{"formula": "Al2CS", "sg": "I-42d", "xc": "DFT-r2SCAN", "formation energy [eV per atom]": -0.72}
{"formula": "NiPt3Si", "sg": "Pmma", "xc": "DFT-r2SCAN", "formation energy [eV per atom]": -0.41}
{"formula": "CaLaCu4", "sg": "Imm2", "xc": "DFT-r2SCAN", "formation energy [eV per atom]": -0.14}
{"formula": "Ca4Pt2Si", "sg": "P4/mmm", "xc": "DFT-r2SCAN", "formation energy [eV per atom]": -0.72}
{"formula": "Li2LaSi2C", "sg": "I4/mmm", "xc": "DFT-PBEsol", "formation energy [eV per atom]": -0.27}
{"formula": "Ti8C2N3", "sg": "R-3m", "xc": "DFT-r2SCAN", "formation energy [eV per atom]": -1.31}
{"formula": "Zr3(CN2)N3", "sg": "Pmmm", "xc": "DFT-r2SCAN", "formation energy [eV per atom]": -1.29}
{"formula": "CuVMoTeO8", "sg": "P-1", "xc": "DFT-r2SCAN", "formation energy [eV per atom]": -1.72}
{"formula": "K2Li4SrGe24P24", "sg": "P4/m", "xc": "DFT-r2SCAN", "formation energy [eV per atom]": -0.21}
{"formula": "CuAlTe2", "sg": "P-42m", "xc": "r2SCAN+rVV10", "formation energy [eV per atom]": -0.33}
{"formula": "CaAlCrO4", "sg": "Pnma", "xc": "DFT-r2SCAN", "formation energy [eV per atom]": -3.00}
{"formula": "Heusler Co2HfSn", "sg": "Fm-3m", "xc": "DFT-r2SCAN", "formation energy [eV per atom]": -0.39}
{"formula": "Cu2ReBr6", "sg": "P-3", "xc": "r2SCAN+rVV10", "formation energy [eV per atom]": -0.36}
{"formula": "Mo3S4", "sg": "R-3", "case": "no spin", "xc": "DFT-r2SCAN", "formation energy [eV per atom]": -0.79}
{"formula": "Co2CuTe", "sg": "P4mm", "xc": "DFT-r2SCAN", "formation energy [eV per atom]": 0.07}
{"formula": "Hf2TaO2N", "sg": "Amm2", "xc": "DFT-r2SCAN", "formation energy [eV per atom]": -2.30}
{"formula": "Sc2TeI4", "sg": "C2/m", "xc": "r2SCAN+rVV10", "formation energy [eV per atom]": -1.39}
{"formula": "Ti2GeO6", "sg": "Ibam", "xc": "DFT-HSE06", "formation energy [eV per atom]": -2.65}
{"formula": "LiMgPtAl", "sg": "F-43m", "xc": "DFT-r2SCAN", "formation energy [eV per atom]": -0.78}
{"formula": "MoN2", "sg": "P6_3/mmc", "case": "nonmagnetic calculation", "xc": "r2SCAN+rVV10", "formation energy [eV per atom]": 0.26}
{"formula": "ordered In0.5Al0.5N", "sg": "Pna2_1", "xc": "DFT-r2SCAN", "formation energy [eV per atom]": -0.85}
{"formula": "Rh8H7", "sg": "Fm-3m", "xc": "DFT-PBEsol", "formation energy [eV per atom]": -0.02}
{"formula": "GeNb2O6", "sg": "C2/c", "xc": "DFT-PBEsol", "formation energy [eV per atom]": -2.38}
{"formula": "Zn4Be2As3N9", "sg": "P21", "xc": "DFT-HSE06", "formation energy [eV per atom]": -0.19}
{"formula": "PbSn2O6", "sg": "P4_2/mnm", "xc": "DFT-r2SCAN", "formation energy [eV per atom]": -1.55}
{"formula": "K2MgAu9", "sg": "P-6m2", "xc": "DFT-r2SCAN", "formation energy [eV per atom]": -0.30}
{"formula": "Mn2CoNi", "sg": "Fm-3m", "xc": "DFT-r2SCAN", "formation energy [eV per atom]": -0.25}
{"formula": "Li8Sr", "sg": "I4/mmm", "xc": "DFT-r2SCAN", "formation energy [eV per atom]": 0.04}
{"formula": "Nb12TlInSi4C6", "sg": "P-6", "xc": "DFT-r2SCAN", "formation energy [eV per atom]": -0.53}
{"formula": "CdGeI4", "sg": "P-3m1", "xc": "r2SCAN+rVV10", "formation energy [eV per atom]": -0.51}
{"formula": "LiHf4Ta14Re16Bi4", "sg": "P4/mmm", "xc": "DFT-r2SCAN", "formation energy [eV per atom]": -0.43}
{"formula": "CoB", "sg": "Pnma", "xc": "DFT-r2SCAN", "formation energy [eV per atom]": -0.28}